Simulation summary

1. bond cleavage in N2H4* to yield NH2NH* and H* on Ir(111) with an acetylacetonate adlayer of 3.1 ligands nm⁻², 1.61 nm² cell, acac: acetylacetonate: optB88-vdW//rev-vdW-DF2 (remark: the same calculation in rev-vdW-DF2 missed its lab check on clean surfaces' barriers; the layer has a lower arrangement that the search missed; the barrier may be too high, as the path starts above the reactants' lowest state; the search may have missed a lower arrangement of the layer; any barrier to entering the layer is left out) energy of the transition state relative to the gas-phase reactant -0.44 eV